Computed values

Compound & Symmetry & Theory & Volume per atom [Å3/atom] \\
\hline
Zn$_2$SnSb$_2$Te & R3m, no. 160 & r²SCAN+rVV10 & 30 \\